Computed values

bismuth oxyselenide (Bi<sub>2</sub>O<sub>2</sub>Se) [I4/mmm]
functional: WC
theoretical direct gap E<sub>g</sub>,dir: 1.417 eV

TaPt [Pmma], -2% uniaxial strain parallel to [001]
functional: HSE06
volume: 16 Å³/atom

FeAu [P4/nmm]
functional: AM05
total magnetic moment per atom: 1.4 μ_B/atom

V2Pt3Zn [P4/mmm], +0.75% uniaxial strain along [001]
functional: HSE06
mean density of states in a window of roughly ±0.2 eV centred on E<sub>F</sub>: 0.389 states/eV per atom
strain-induced change in total energy: 0.766 meV per atom
uniaxial normal stress (compression negative): 1.985 GPa

SiGe<sub>4</sub>C [P3m1]
functional: r2SCAN
min. optical phonon freq. at Γ (imag. as negative): 69.89 cm-1

ScSb<sub>2</sub>O<sub>4</sub>Cl [P4/mmm]
functional: HSE06
theoretical electronic band gap: 1.9 eV

SnGe<sub>2</sub>N<sub>4</sub> [Imma], (010) in-plane biaxial strain of +1%
functional: HSE06
theoretical electronic band gap: 2.0 eV

InGaSeTe [P3m1], (0001) in-plane biaxial strain of -1%
functional: r2SCAN+D3(BJ)
strain-induced change in total energy: 1.664 meV per atom
⟨σ<sub>∥</sub>⟩ (tension positive): -0.903 GPa